First-principles data

formula	space group	case	method	remark	result
CuO	P42/mmc	-	LAK	-	density of states within about 0.4 eV of the Fermi level 0.575 states/eV per atom
(100) monoclinic Pt₂NiCu₃ surface	No. 12	film 11.7 angstroms in thickness	DFT-HSE06	-	density of states within about 0.2 eV of the Fermi level 0.380 states/eV per atom
AuCu2GaS4	I-42m	As substituting for S, 1 in 16	HSEsol	-	density of states within about 0.4 eV of the Fermi level 0.421 states/eV per atom
Sc₂Bi₂Sb₂Te₉	-	neutral vacancy on the Te sublattice (VTe) (site 3 of 9) in a sheet, 30-site supercell, all Δμ = 0 relative to the elemental phases	PET-MAD-S 1.6 (machine-learned potential)	-	defect formation energy 1.88 eV
Cu5In	Cmmm	(100) surface, 7.6 Å film	DFT (LDA)	-	work function 4.72 eV
(112̄0) rhombohedral ordered In₀.₂₅Al₀.₇₅P₀.₅As₀.₅ surface	No. 160	film 8.0 angstroms in thickness	HSE12+SOC	-	electron affinity 3.89 eV
tetragonal Ti₂W₂N₃	No. 139	-	DFT-r2SCAN	-	lattice constant a 4.241 Å; lattice constant c 8.303 Å
(112̄0) trigonal CoPdNi₄ surface	No. 156	film 5.1 angstroms in thickness	HSEsol	doubtful: the run may have ended in a false, metastable or unconverged electronic or spin state	work function 4.34 eV
tetragonal NbAlC	No. 129	neutral vacancy on the Al sublattice (VAl), 48-site supercell, all Δμ = 0 relative to the elemental phases	DFT-PBEsol	-	defect formation energy 0.83 eV
RbWCl6	R-3m	Mn substituting for W, 1 in 4	r2SCAN+rVV10	doubtful: the cells may be in different spin or electronic states, so their differences needn't come from the stated change	density of states within about 0.4 eV of the Fermi level 0.239 states/eV per atom
HfGaAl2	I4/mmm	Zn substituting for Al, 1 in 18	optPBE-vdW	-	density of states within about 0.4 eV of the Fermi level 0.337 states/eV per atom
Lu2Zr2O7	C2/m	(110) surface, 16.3 Å film	r2SCAN+rVV10	doubtful: it includes the strain energy of another functional's geometry	surface energy 1.48 J/m²
hexagonal Mo₂Ir₃Co₃	No. 187	Ru incorporated on the Co sublattice (RuCo), 1 out of 9	DFT-r2SCAN	-	density of states within about 0.4 eV of the Fermi level 0.600 states/eV per atom; spin polarisation near the Fermi level -7.40 %; net spin moment of the cell 9.696 μB; largest spin moment on one atom 1.539 μB
orthorhombic ordered ZnSe₀.₄Te₀.₆	No. 44	neutral Li in an interstitial position (Liᵢ), 30-site supercell, all Δμ = 0 relative to the elemental phases	DFT-r2SCAN	-	defect formation energy 0.66 eV
(100) tetragonal Sr₂Pd surface	No. 140	film 3.7 angstroms in thickness	HISS	-	work function 2.45 eV
monoclinic K₃GeSe₃	No. 12	Ga incorporated on the Ge sublattice (GaGe), 1 out of 4	DFT-r2SCAN	-	substitution energy 0.16 eV